HSE predicts that La on Ta's site in Ta3N5 [Cmcm] (on the 8f site with 6 N neighbours at a mean 2.09 Å) has a distance from the La atom to its nearest neighbour, N (charge +4) of 2.18 Å, a displacement of the La atom from the lattice site (charge +4) of 1.76 Å, a distance from the La atom to its nearest neighbour, N (charge 0) of 2.33 Å, a displacement of the La atom from the lattice site (charge 0) of 0.52 Å, a distance from the La atom to its nearest neighbour, N (charge -2) of 2.19 Å and a displacement of the La atom from the lattice site (charge -2) of 0.28 Å.
DD-r²SCAN gives a phosphorus–phosphorus defect pair (PGe–PGe) in α-germanium (ground-state structure at each charge state q) (remark: the pair may not be bound) a transition level above valence band (+2/+1) of 0.07 eV, a pressure coefficient of the transition level's height above the valence band (+2/+1) of 8 meV/GPa and a pressure coefficient of the transition level's depth below the conduction band (+2/+1) of 40 meV/GPa.
r²SCAN+rVV10 gives initially unpassivated cubic TaN(100) with chlorine adsorbed to an areal density of 7.8 atoms/nm² (surface unit cell of 0.77 nm²) (remark: r2SCAN+rVV10's magnetism here may be an artefact; the starting surface has a lower form) a work function of 5.97 eV and a change in work function from the unmodified surface of 2.85 eV.
GGA-PBEsol predicts that Ti lattice sites left vacant at random in cubic titanium mononitride [Fm-3m, cubic] (c = 12.0/100 per lattice site, or 24% relative to Ti sites only) has a shortest distance from Ti to the nearest Ti of 2.73 Å, a shortest distance from Ti to the nearest N of 1.76 Å and a shortest distance from N to the nearest N of 2.65 Å.
r²SCAN+rVV10//rev-vdW-DF2 predicts that the reaction Co(tmeda)Cl2* + SiH3* → Co(tmeda)Cl* + SiH3Cl* on Co/Si-terminated CoSi(100) (tmeda: tetramethylethylenediamine) (remark: this method puts whole depositions too far uphill; the energy of spin polarization is rev-vdW-DF2's; the slab's lower magnetic state isn't used) has a reaction energy (each species adsorbed separately) of 0.40 eV.
LAK on r²SCAN geometries predicts that an O atom (bonded to 2 In, 1 Ga and 1 Zn; 3.03 Å from the defect) at an O vacancy (charge +2; the missing O was bonded to 1 Ga and 2 Zn; nearest metals Zn at 2.6 Å, Zn at 2.8 Å, Zn at 2.9 Å, Ga at 2.9 Å and Ga at 3.5 Å) in amorphous InGaZnO4 (remark: such values missed their lab check; a learned potential made the glass) has a quadrupole coupling C_Q of ¹⁷O of -4.54 MHz.
ωB97M-V//ωB97X-D3(BJ) gives the gas-phase dissociation CH2=NH⁺ → CH2⁺ + NH (parent molecule: methanimine) (remark: not checked against measurements) a dissociation energy at 0 K of 7.20 eV.
PBEsol ΔSCF on r²SCAN+rVV10 geometries predicts that a C atom (bonded to H and 2 C; C-C 1.35 to 1.50 Å) of gaseous 1-methylcyclopentadiene (MeCpH) (isolated gas-phase molecule) has a core-level C 1s binding energy (from the vacuum level, calibrated to one measured line) of 289.85 eV and a core-level C 1s binding-energy shift (relative to C bonded to 4 H in gaseous CH4) of -0.99 eV.
ωB97X-D3(BJ) predicts that gaseous NbCl5 (name: niobium pentachloride) has a zero-point energy of 0.189 eV, a lowest harmonic wavenumber of 60 cm-1 and a highest harmonic wavenumber of 454 cm-1.
ωB97M-V//ωB97X-D3(BJ) predicts that loss of neutral OH on electron ionization of gas-phase Co(OH) to leave Co⁺ and 2 free electrons (remark: not checked against measurements; spin-contaminated) has a thermochemical threshold energy at 0 K of 11.01 eV.
rev-vdW-DF2 gives HfBr4 adsorbed on bare Co(0001) (coverage 1.19 per nm², intact) (remark: the same calculation in r2SCAN+rVV10 missed its lab check) an adsorption energy (negative if bound) of -2.61 eV.
detailed balance with unit sticking on optB88-vdW//rev-vdW-DF2 gives CH3 on the silicon-terminated (021) surface of C49-phase TiSi2 (lattice parameters a < c < b) (remark: the same calculation in rev-vdW-DF2 missed its lab check on binding energies) a log10 of the desorption rate constant in s⁻¹ (200 °C) of -10.3, a log10 of the desorption rate constant in s⁻¹ (300 °C) of -5.7 and a log10 of the desorption rate constant in s⁻¹ (400 °C) of -2.4.
detailed balance with unit sticking on rev-vdW-DF2 predicts that BH2N(CH3)2 adsorbed on W(110) (remark: this method missed its lab check on binding energies) has a log10 of the desorption rate constant in s⁻¹ (200 °C) of -10.7, a log10 of the desorption rate constant in s⁻¹ (300 °C) of -5.7 and a log10 of the desorption rate constant in s⁻¹ (400 °C) of -2.1.
PBEsol (partly with r²SCAN force constants) + T-matrix and Boltzmann transport predicts that substitutional gold on the silicon site (AuSi) in β-silicon nitride (defect charge -3, Au in a relaxed off-site position, scattering by free carriers excluded, 1e20 defects per cm³, mean over crystal directions) (remark: the same calculation in r2SCAN missed its lab check on dopants that give free carriers; this method makes the pure crystal's conductivity far too high) has a lattice thermal conductivity at 300 K (with only the defect's mass change) of 57.0 W/(m K).
r²SCAN-D4/SMD//B3LYP-D4 predicts that Ga–As bond oxidation in Ga(OH)2(H2O)-AsH2 (GaAs cluster model) by aqueous H2O2 (4 additional explicit water molecules, 1 M etchant, stepwise oxidation) (remark: this method missed its lab check; the change with temperature is unreliable; the metal has fewer neighbors than in many solids, so may react far more easily than its film; the metal may hold too few waters; ωB97M-V's barriers on metals are below measured ones) has a log10 of the Eyring rate per bond in s⁻¹ (80 °C, 1 mol/L of etchant) of 4.4.
r²SCAN-D4//ωB97X-D3(BJ) predicts that the gas-phase dissociative ionization e⁻ + NiH(dmap) → NiH⁺ + dmap + 2 e⁻ (dmap: 1-dimethylamino-2-propoxo) (remark: not checked against measurements) has a thermochemical threshold energy at 0 K of 12.29 eV.
B2GP-PLYP-D3(BJ)//ωB97X-D3(BJ) gives the gas-phase dissociative electron attachment e⁻ + CHF2CF2 → CHF2CF⁻ + F (parent molecule: 1,1,2,2-tetrafluoroethyl radical) (remark: not checked against measurements) a thermochemical threshold energy at 0 K of 3.28 eV.
HSE predicts that Y on Mo's site beside a vacancy of S in free-standing monolayer 2H-MoS2 (remark: not checked against measurements) has a binding energy (positive if they attract) (between neutral defects) of 0.85 eV.
rev-vdW-DF2 predicts that surface decomposition of Al(CH3)2ClI* to Al(CH3)2I* + Cl* on the Al termination of θ-CuAl2(001) (remark: this method puts whole depositions too far uphill) has a reaction energy (each species adsorbed separately) of -0.02 eV.
HSE06 ΔSCF on r²SCAN+rVV10 geometries gives an N atom (in C8H19HfN2; bonded to 2 C and Hf) of the adsorbed product of the step O-Hf(NEt2)3* → O-Hf(NEt2)(NEtCHMe)* + HNEt2 (earlier: Hf(NEt2)4 binds at O-H and loses NEt2 as HNEt2) on α-cristobalite SiO2(101) with 4.9 single silanols per nm² (coverage 0.61 per nm²) (remark: not checked against measurements; the product may have lower forms) a core-level N 1s binding-energy shift (relative to N bonded to 2 C and Hf in gaseous Hf(NEt2)4) of -0.15 eV.
r²SCAN+rVV10 predicts that a (0001)-cut slab of B4 (wurtzite, P63mc) ZnO with 3 cationic layers and vacuum on both sides (2×2 cell, with 1 × (O²⁻ added on the positive face and O²⁻ taken off on the negative face) per 36 Å² cell) (remark: not checked against measurements) has a surface stress along the cell's 6.46 Å edge (positive if tensile) of 0.12 N/m, a surface stress perpendicular to the cell's 6.46 Å edge (positive if tensile) of 0.08 N/m and a magnitude of the shear surface stress along the cell's 6.46 Å edge of 0.03 N/m.
HSE predicts that interstitial O in amorphous In-Ga-Zn oxide (In:Ga:Zn = 4:2:3) (at a site where it rests at charge 0 as a peroxide ion, with O bonded to In at 2.11 Å, In at 2.29 Å, and O bonded to In at 2.17 Å, In at 2.21 Å, Fermi level at the conduction band minimum, against ½O2) (remark: a learned potential made the glass; not checked against measurements, and a related check on crystals missed; one site in one model) has a formation energy (charge 0) of 1.01 eV and a formation energy (charge -2) of -0.10 eV.
r²SCAN+rVV10 predicts that the reaction Si-H + H2 → Si-H + H2 of one molecule with one Si-H bond in hydrogenated amorphous silicon, with 10% H (modelled as H12Si108) (at one 1.49 Å bond picked as typical, with the attacked Si bonded to 1 H and 3 Si, and the leaving H to 1 Si) (remark: this method missed its lab check on reaction energies; a learned potential made the glass; some cells of the glass have a lower form; an exchange, so it measures only a rearrangement of the glass) has a reaction energy (from the free gas and the empty glass, with the by-product removed to the gas, negative if favourable) of 0.00 eV.
harmonic transition-state theory on r²SCAN+rVV10//rev-vdW-DF2 predicts that the reaction Ru(CH2CHCHCH2)(PhEt)* + O* → Ru(cyclo[C(CHCH3)CHCHCHCHCH])(CH2CHCHCH2)* + OH* on Ru(0001) (PhEt: ethylbenzene) (remark: the same calculation in rev-vdW-DF2 missed its lab check on barriers; the barrier may be too low, as DFT didn't follow the whole path) has a log10 of the forward rate constant in s⁻¹ (200 °C, per site at unit coverages) of -4.6, a log10 of the forward rate constant in s⁻¹ (300 °C, per site at unit coverages) of -1.5, a log10 of the forward rate constant in s⁻¹ (400 °C, per site at unit coverages) of 0.7 and a log10 of the backward rate constant in s⁻¹ (300 °C, per site at unit coverages) of -7.6.
r²SCAN gives the recoil ejection of Cl from the surface of slab of Si0.5Ge0.5(100)-(2×1) with one Cl at each end of every surface dimer (outward normal impulse on an outermost chlorine atom bound to 1 surface germanium atom, 1.22 nm² simulation cell at 0 K) a length of its Cl-Ge bond to the surface (before the kick) of 2.17 Å and a Bader charge of the kicked Cl (before the kick) of -0.51 e.
r²SCAN predicts that substitutional oxygen on the nitrogen site (ON) in wurtzite gallium(III) nitride (ground-state structure at each charge state q) (remark: not checked against measurements) has a lowest principal value of the elastic dipole (positive if it expands the crystal) (charge +1, Fermi level at the valence band top) of -1.2 eV, a middle principal value of the elastic dipole (positive if it expands the crystal) (charge +1, Fermi level at the valence band top) of 2.2 eV and a highest principal value of the elastic dipole (positive if it expands the crystal) (charge +1, Fermi level at the valence band top) of 2.2 eV.
PBE0-D3(BJ)//ωB97X-D3(BJ) predicts that the gas-phase dissociation SnMe3Et → SnMe2Et + CH3 (remark: not checked against measurements) has a bond dissociation energy at 0 K of 2.88 eV.
r²SCAN gives tetragonal Hf2Ni2Sn [P4/mbm, tetragonal] (remark: not checked against measurements; the lattice has imaginary phonons at 295 K in one or more functionals) a share of the projected density of states at the Fermi level (Sn s orbitals) of 1 % and a share of the projected density of states at the Fermi level (Sn p orbitals) of 9 %.
r²SCAN predicts that an O atom (bonded to 3 In and 1 Zn; 3.12 Å from the defect) at an O vacancy (charge 0; the missing O was bonded to 2 In and 1 Zn; nearest metals In at 1.7 Å, Zn at 1.7 Å, In at 1.8 Å, Zn at 3.4 Å and Zn at 3.5 Å) in In-Zn-O in the amorphous phase (In:Zn at. ratio 1:1) (remark: not checked against measurements; a learned potential made the glass; with the core hole its sign may differ) has an initial-state O 1s binding-energy shift (relative to its element's mean in the defect-free film) of 0.09 eV and an initial-state O 1s binding-energy shift (relative to the same atom without the defect) of -0.01 eV.
RPBE//rev-vdW-DF2 gives NH2 adsorbed on Rh(111) precovered with 1.3 (Cp) per nm² (1.57 nm² cell) (remark: the same calculation in rev-vdW-DF2 missed its lab check on clean surfaces) a formation energy (against NH3(g) and H2(g)) of 0.19 eV.
PBE0-D3(BJ)//ωB97X-D3(BJ) gives electron-impact dissociative attachment of MoH2Cl gas forming MoH2 and Cl⁻ (remark: not checked against measurements) a thermochemical threshold energy at 0 K of 0.39 eV.
r²SCAN ΔSCF on r²SCAN+rVV10 geometries predicts that a surface Mo atom (bonded to 10 Mo, and to 2 C of the adsorbate; 0.2 Å above the adsorbate-free surface's top heavy atom) beside intact adsorbed benzotriazole on clean Mo(110) (at a coverage of 0.89/nm²) (remark: its lab check passed, but had no case like this) has a core-level Mo 3d5/2 binding energy (from the Fermi level, calibrated to one measured line) of 227.84 eV, a core-level Mo 3d5/2 binding-energy shift (relative to the substrate's own line) of -0.06 eV, an initial-state part of the Mo 3d5/2 shift (relative to the substrate's own line) of 0.05 eV and a final-state (screening) part of the Mo 3d5/2 shift (relative to the substrate's own line) of -0.11 eV.